Q: What does r2SCAN give for a Ga atom (bonded to 5 O; to 4 O without the defect; 2.50 Å from the defect) at interstitial H (charge +1; as a hydroxyl; nearest metals Ga at 2.3 Å, Zn at 2.4 Å, Ga at 2.5 Å, Ga at 2.5 Å and Zn at 2.6 Å) in amorphous oxide of Ga and Zn in the atomic ratio 2:1 (remark: not checked against measurements; a learned potential made the glass; without the cell's charged background, about 0.2 eV higher per unit of positive charge; with the core hole its sign may differ)?
A: The initial-state Ga 1s core-level binding energy shift relative to the Ga average in the defect-free film is -0.23 eV and the Ga 1s binding energy shift in the initial-state approximation, relative to the same atom without the defect is 0.09 eV.

Q: What does LDA on r²SCAN+rVV10 geometries give for a polar Pca2_1 Hf₀.₅Zr₀.₅O₂(001) slab between the Ti faces of two TiN(111) electrodes shorted together (t = 8 cation planes, cation-ordered alloy, rock-salt TiN strained to lattice-match the film, sharp single-domain model, P measured from the cubic fluorite phase, Ru substituted for the electrode metal in its first plane at the top interface, P directed toward the top interface) (remark: not checked against measurements; the reference film became distorted at an interface)?
A: The top-interface electron Schottky barrier shift with respect to the unmodified interface is 2.03 eV.

Q: What does a mean-field microkinetic model on optB88-vdW//rev-vdW-DF2 (worse than guessing on published processes) give for an ABC thermal ALD process for Ir on Ir(211) (A = Ir(C₂H₄)₂(acac), B = O₂, C = H₂) (doses: 10 Pa for 2 s then 100 Pa for 10 s then 100 Pa for 10 s, with 5 s purges, acac: acetylacetonate) (remark: this model missed its lab check; every site acts as a step edge in the model; the model has no sink for the precursor's carbon, so any that stays limits growth)?
A: The bottom of the ALD process temperature window, scan of 50–400 °C is 150 °C.

Task: estimate the PBEsol on r²SCAN geometries result for calcium diffusion by exchange with a vacancy in TiB₂ (space group P6/mmm, No. 191) (Ti-site substitutional–vacancy pair, vacancy also on the Ti site) (remark: the same calculation in r2SCAN missed its lab check; may not be converged with the cell's size).
Answer: Q at fixed vacancy concentration 6.20 eV